Computed values

| crystal | space group | system | theory | remark | result |
|---|---|---|---|---|---|
| the reaction CCHC(C)CHO* → CCHC(C)CO* + H* on Ru(10-11) | - | - | rev-vdW-DF2 | this method missed its lab check | forward activation barrier from the adsorbed reactant 0.78 eV |
| CH3CH(CH3)NC(CH2)NCH(CH3)CH3* dissociation to CH3CH(CH3)NC(CH2)NC(CH3)CH3* + H* on the NiSi(111) surface exposing both Ni and Si | - | - | RPBE//rev-vdW-DF2 | the barrier may be too low, as DFT didn't follow the whole path | forward activation barrier from the adsorbed reactant 1.42 eV |
| clean Cu(111) | - | MoCl5 adsorbed on a full inhibitor layer of ethanol (bound by EtOH → C2H5O* + ½ H2; 4.7 per nm²), less one molecule per cell,, slab cell with a surface area of 1.48 nm² | transition-state theory on optB88-vdW//r2SCAN+rVV10 | not checked against measurements; the inhibitors move aside, over an unknown barrier; with estimated vibrations | Arrhenius activation energy for molecular desorption (400 °C) 2.75 eV; 250 °C rate constant for desorption as the intact molecule, as log10(k/s⁻¹) -8.8; 400 °C rate constant for desorption as the intact molecule, as log10(k/s⁻¹) -2.9; 550 °C rate constant for desorption as the intact molecule, as log10(k/s⁻¹) 0.9 |
| amorphous Ga-Zn-O with Ga:Zn = 5:1 | - | Ga atom (neighbours O at 1.79, 1.84, 1.87 and 1.87 Å; nearest metal Zn at 3.02 Å; 4.48 Å from the defect) at an O vacancy (charge +1; the missing O was bonded to 3 Ga; nearest metals Ga at 1.6 Å, Ga at 2.3 Å, Ga at 2.5 Å, Ga at 2.9 Å and Ga at 3.3 Å) | LAK on r2SCAN geometries | a learned potential made the glass; it may ionize in a larger cell; this form is never the stable one in HSE06 | site-projected s spin magnetisation (PAW sphere) 0.005 electrons; n_p↑ − n_p↓ within the atomic PAW sphere 0.003 electrons; n_d↑ − n_d↓ in the atom's PAW sphere 0.001 electrons |
| Si36O75H6 model of amorphous SiO2 with a 1:6 OH-to-Si ratio | - | reaction Si-O + H2 → Si-H + H-O of one molecule with one Si-O bond, for one representative 1.62 Å Si–O bond, attacked Si coordinated by 4 O, leaving O by 2 Si, Si–O–Si angle 131° | r2SCAN on r2SCAN+rVV10 geometries | the same calculation in r2SCAN+rVV10 missed its lab check on reaction energies; the glass is a bond-switching model | energy of reaction from the separated gas molecule and glass, negative when energetically favored 1.49 eV |
| amorphous Si3N4 with 4.3 NH2 and 4.3 NH per nm² | - | MoO2Cl2 adsorbed on a full inhibitor layer of 1,2,4-triazole (bound by triazole + NH2* → C2H2N3* + NH3; 3.4 per nm²), 1.16 nm² cell | ωB97M-V//r2SCAN+rVV10 | not checked against measurements; one patch of a glass that a learned potential made; the slab has a lower form | molecular ΔE_ads (negative for binding) -1.31 eV |
| amorphous Al2O3 on an amorphous InGaZnO4 substrate | - | Al atom (bonded to 4 O at 1.72 to 1.77 Å; 5.5 Å into the amorphous Al2O3 from the interface) in a stack | r2SCAN ΔSCF on HSE06 geometries | atoms' shifts narrowly missed their lab check; one small model of the interface; the frozen core made Al's shifts 12% off in test molecules | Al 2p XPS peak shift towards higher binding energy from the average position inside the amorphous Al2O3 -0.41 eV |
| PtTe2 | P-3m1 | r2SCAN structure | r2SCAN + Boltzmann transport with a constant mean free path | this method missed its lab check; without dispersion, so weakly bound layers or chains may lie too far apart | ordinary Hall effect (OHE) coefficient in a weak a-axis magnetic field at 295 K (negative for electrons) -11.5 ×10⁻¹⁰ m³/C; low-field ordinary R_H (295 K, H ∥ c) -8.17 ×10⁻¹⁰ m³/C; ordinary Hall effect (OHE) coefficient averaged over orientations at 295 K (weak field, negative for electrons) -10.4 ×10⁻¹⁰ m³/C |
| La3Pd4Zn4 | Immm | crystal structure from r²SCAN, cell edges a, b, c in order of increasing length | r2SCAN + spin-orbit coupling + Boltzmann transport with a constant mean free path | the same calculation in r2SCAN missed its lab check | ordinary Hall effect (OHE) coefficient in a weak a-axis magnetic field at 295 K (negative for electrons) -3.42 ×10⁻¹⁰ m³/C; ordinary Hall coefficient for B ∥ b and ω_cτ ≪ 1 at 295 K (R_H < 0 for electrons) 0.218 ×10⁻¹⁰ m³/C; low-field ordinary R_H (295 K, H ∥ c) -1.71 ×10⁻¹⁰ m³/C; ordinary Hall effect (OHE) coefficient averaged over orientations at 295 K (weak field, negative for electrons) -1.64 ×10⁻¹⁰ m³/C |
| indium antimonide (InSb) | F-43m | Be_In at the ISF on the (111) plane, charge state -1 | r2SCAN (VASP) | not checked against measurements; uncertain by about 0.005 eV from the potential step across the fault | dopant segregation energy at the site closest to the fault plane, taken from the side of the polar fault with the lower dopant energy, negative values meaning segregation is favored 0.058 eV; minimum segregation energy over sites near the planar fault, for the side of the polar fault on which the defect has the lower energy, negative if bound to the fault 0.020 eV |
| anatase TiO2 | I41/amd | Al on Ti's site, charge +1, spin 1, about Cs symmetry, nucleus: Ti with 6 O at 1.85 to 2.28 Å, 2.06 Å from the atom with the most spin | r2SCAN on HSE06 geometries | a lower, rearranged state exists; in a test radical the isotropic part was over 25% off the all-electron value | A_iso(⁴⁷Ti) 4.24 MHz; axial component of the ⁴⁷Ti hyperfine tensor, (A∥ − a_iso)/2 -0.07 MHz |
| N in place of one Ti atom 2.2 Å below the TiN(100) surface | - | N relaxes off the site | r2SCAN+rVV10 on rescaled rev-vdW-DF2 geometries | the same calculation in rev-vdW-DF2 missed its lab check on pure metals; reference state: run without spin, though it may be magnetic | E_seg (vs. equivalent site 4.2 Å deep, negative when this site is preferred) -2.64 eV |
| cleavage of oxygen from surface-bound WOI, with WI and O both staying adsorbed, on tetragonal WSi2(112) terminated by silicon | - | - | optB88-vdW//rev-vdW-DF2 | the same calculation in rev-vdW-DF2 missed its lab check; the saddle has no imaginary mode on a rigid slab; the barrier may be too low, as DFT didn't follow the whole path | forward activation barrier from the adsorbed reactant 1.13 eV |
| clean Si(001)-2×1, with one Ga atom just under the site | - | reaction SiH2Cl2(g) → SiHCl2* + H* (dissociative adsorption) at the two atoms of one dimer (bare Si and bare Si), 2.36 nm² cell | RPBE//r2SCAN+rVV10 | r2SCAN+rVV10 missed its lab check on barriers | forward reaction barrier from the adsorbed state 0.20 eV; E_TS − E(separated reactants) 0.39 eV; reverse reaction barrier 1.95 eV; energetic span of the reaction path (largest rise from any state to a later one) 0.39 eV |
| iridium (Ir) | Fm-3m | fully relaxed (110)[1-10] shear deformation | DFT-r2SCAN | - | stiffness of the softest long-wavelength acoustic mode at a shear strain of 7% 175.5 GPa; stiffness of the softest long-wavelength acoustic mode at a shear strain of 10.5% 155.6 GPa |
| gaseous SbEt⁻ | - | doublet, anion of: ethylantimony | ωB97X-D3(BJ) | - | Sb Hirshfeld charge -0.66 e; sum of Hirshfeld atomic charges over the CH2CH3 ligand -0.34 e; integrated spin density on the Sb atom (Hirshfeld partitioning) 0.93; Hirshfeld spin population summed over the atoms of the ethyl ligand 0.07 |
| ZrO2 (polar orthorhombic, No. 29) doped with Sr and Ta on 3.12% and 6.25% of the cation sites respectively | - | 0 GPa, Zr29Ta2SrO64 quasirandom supercell, single configuration | DFT-PBEsol | not checked against measurements | bulk modulus (Voigt–Reuss–Hill average) 200 GPa; shear modulus G (VRH) 100 GPa |
| hexagonal wurtzite Al0.75Sc0.25N with a cation-site Si fraction of 8.33% and an anion-site C fraction of 8.33% | - | zero external stress, random alloy modelled by one Al32Sc12Si4C4N44 SQS, no domain walls | r2SCAN+rVV10 | not checked against measurements | e33 2.42 C m⁻²; e31 -0.73 C m⁻²; e15 -0.24 C m⁻²; effective e31 of a clamped film -1.99 C m⁻² |
| a-InGaZnO4 (cooling rate 3 K/ps) | - | Zn atom (neighbours O at 1.89, 1.91, 1.98 and 2.09 Å; nearest metal Zn at 2.68 Å), quenched, defect-free, sample ID 2 | LAK ΔSCF on r2SCAN geometries | not checked against measurements; a learned potential made the glass | Zn 2p BE shift vs. mean Zn BE of the defect-free film -0.49 eV |
| the gas-phase ligand exchange IrCl3 + BH3 → IrHCl2 + BH2Cl | - | - | PBE0-D3(BJ)//ωB97X-D3(BJ) | not checked against measurements; strong spin-orbit coupling is left out | ΔH_rxn at 298 K -124.2 kJ mol⁻¹ |
| gas-phase abstraction Pt(MeCp)(CH3)3 + NH2 → Pt(cyclo[C(CH2)CHCHCHCH])(CH3)3 + NH3 | - | - | transition-state theory with Eckart tunneling on ωB97M-V//ωB97X-D3(BJ) | not checked against measurements | log10 of the bimolecular rate constant in cm³/(molecule·s) at 100 °C (high-pressure limit) -16.8; log10 of the bimolecular rate constant in cm³/(molecule·s) at 200 °C (high-pressure limit) -16.3; log10 of the bimolecular rate constant in cm³/(molecule·s) at 300 °C (high-pressure limit) -15.8; log10 of the bimolecular rate constant in cm³/(molecule·s) at 400 °C (high-pressure limit) -15.5 |
| indium arsenide (InAs) | F-43m | [111] tensile deformation with full transverse and shear relaxation | DFT-PBEsol | not checked against measurements | engineering strain corresponding to the ideal tensile strength 17.5 % |
| α-quartz silica | P3221 | complex of N incorporated on the O sublattice and Mg incorporated on the Si sublattice (NO–MgSi), charge +2, spin 1/2, about C1 symmetry, nucleus: Si with 4 O at 1.60 to 1.69 Å, 2.65 Å from the atom with the most spin | DFT-HSE06 | the isotropic part lacks core polarization | ²⁹Si principal hyperfine coupling constant (smallest in magnitude) -73.9 MHz; intermediate-magnitude principal value of the ²⁹Si hyperfine tensor -74.0 MHz; ²⁹Si principal hyperfine coupling constant of largest magnitude -92.5 MHz |
| amorphous Al2O3 with 7.2×10¹⁴ OH/cm² | - | dicarbonyl(methylcyclopentadienyl)(nitrosyl)molybdenum adsorbed on a full inhibitor layer of acetic acid (bound by AcOH + OH* → C2H3O2* + H2O; 5.4 per nm²), less one molecule per cell,, slab cell with a surface area of 1.11 nm² | transition-state theory on ωB97M-V//r2SCAN+rVV10 | not checked against measurements; one patch of a glass that a learned potential made; the reference layer relaxed to a lower form; the slab has a lower form; with estimated vibrations | Arrhenius activation energy for molecular desorption (250 °C) 0.94 eV; 150 °C rate constant for desorption as the intact molecule, as log10(k/s⁻¹) 6.6; 250 °C rate constant for desorption as the intact molecule, as log10(k/s⁻¹) 8.8; 350 °C rate constant for desorption as the intact molecule, as log10(k/s⁻¹) 10.2 |
| H2S adsorbed on bare monoclinic ZrO2(001) | - | coverage 0.93 per nm², reacted: split into SH (on Zr) and H (on O), 1 S-H bond opened | r2SCAN+rVV10 | not checked against measurements; the surface is metastable, as it has a lower form; other products may be lower | adsorption energy of the reacted state relative to the gas-phase molecule (negative if exothermic) -2.45 eV |
| amorphous In-Ga-Zn oxide (In:Ga:Zn = 3:1:1) | - | O atom (neighbours In at 2.04 Å (which has 5 O), In at 2.08 Å (5 O), In at 2.11 Å (5 O); 2.85 Å from the defect) at an O vacancy holding one H (charge -1; as H on metal; the missing O was bonded to 2 In and 1 Zn; nearest metals In at 1.6 Å, In at 2.1 Å, In at 2.2 Å, Zn at 2.6 Å and Zn at 3.1 Å) | DFT-r2SCAN | not checked against measurements; a learned potential made the glass; it may ionize in a larger cell; metals trap two of the electrons, and in HSE06 such forms are almost never as stable as charge +1; without the cell's charged background, about 0.2 eV higher per unit of positive charge; with the core hole its sign may differ | initial-state O 1s core-level shift (CLS) from the mean O binding energy in the defect-free film -0.15 eV; ΔE_B(O 1s, initial state) with respect to the same site in the defect-free cell -0.35 eV |
| Si(111), with one H on each top Si atom, then modified (H replaced by F: 0.9 per nm²) | - | recoil ejection of SiF from the surface, kick along the outward normal to the group SiF as a whole, which has 3 Si-Si bonds to the surface and whose Si lies 1.63 Å below the highest atom, 1.15 nm² cell at 0 K, one trajectory after a recoil of 8.119 eV | r2SCAN molecular dynamics | - | magnetic moment enclosed by the atom-centred spheres of the SiF at a simulation time of 10.3 fs 0.00 μ_B; magnetic moment enclosed by the atom-centred spheres of the SiF at a simulation time of 19.3 fs 0.00 μ_B; magnetic moment enclosed by the atom-centred spheres of the SiF at a simulation time of 32.8 fs 0.20 μ_B; magnetic moment enclosed by the atom-centred spheres of the SiF at a simulation time of 49.3 fs 0.10 μ_B; magnetic moment enclosed by the atom-centred spheres of the SiF at a simulation time of 68.8 fs 0.15 μ_B; magnetic moment enclosed by the atom-centred spheres of the SiF at a simulation time of 92.8 fs 0.22 μ_B |
| amorphous HfO2 on an amorphous In3GaZn2O8 substrate | - | Hf atom (bonded to 7 O at 2.03 to 2.22 Å; 2.1 Å from the defect's centre; 6.1 Å into the amorphous HfO2 from the interface) at an O vacancy (charge +2; 4.4 Å into the amorphous HfO2 from the interface) in a stack | r2SCAN ΔSCF on HSE06 geometries | atoms' shifts narrowly missed their lab check; one small model of the interface; includes a wider rearrangement of the stack; atoms move off their sites; the defect has rebonded away from its first site; the frozen core made Hf's shifts 21% too large in test molecules | Hf 4f core-level shift relative to the same atom in the defect-free structure 0.38 eV |
| vacancy-compensated Tm-doped Pca2₁ HfO2, Tm on 12.5% of cation sites and vacancies on 3.12% of O sites | - | σ = 0, Hf28Tm4O62 SQS (one configuration), monodomain, direction 1 = longest axis, direction 3 = +P defined from the fluorite structure | DFT-r2SCAN | not checked against measurements | elastic stiffness constant C44 79 GPa; elastic stiffness constant C55 63 GPa; elastic stiffness constant C66 105 GPa |
| amorphous indium gallium zinc oxide with an atomic ratio of In:Ga:Zn = 4:2:3 | - | O atom (neighbours Zn at 2.09 Å (which has 3 O), In at 2.12 Å (5 O), In at 2.15 Å (6 O), In at 2.20 Å (6 O); 2.58 Å from the defect) at an O vacancy holding one H (charge +1; as H on metal; the missing O was bonded to 1 In, 1 Ga and 2 Zn; nearest metals Zn at 1.8 Å, Zn at 2.1 Å, In at 2.5 Å, Ga at 2.9 Å and Zn at 3.4 Å) | DFT-r2SCAN | such values missed their lab check; a learned potential made the glass | nuclear quadrupole coupling constant C_Q of ¹⁷O 2.04 MHz; electric-field-gradient (EFG) asymmetry η 0.65 |
| Al3Lu | Pm-3m | Al vacancy (VAl) | PBEsol + transition-state theory with r2SCAN vibrations | the same calculation in r2SCAN missed its lab check on diffusion in compounds | log10(D_defect / cm² s⁻¹) at 300 °C -9.6 |
| interstitial O at the coincidence interface of B20 CoSi(001) with TiN(001) | - | area per solute 0.77 nm², supercell with 4:9 surface cells, rotation angle 0°, in-plane strains in TiN of -2.4% and -2.4% | DFT-r2SCAN | this method missed its lab check; an idealized interface, with no sites tried inside the TiN; may not be fully relaxed; the host has moments that may be an artifact; the interface was relaxed in a higher electronic state | change in ideal work of separation per segregant atom, Rice-Wang thermodynamic model, segregant on the TiN fracture surface (negative if embrittling) -1.06 eV; change in work of separation per unit area, solute on the TiN fracture surface -0.22 J/m^2 |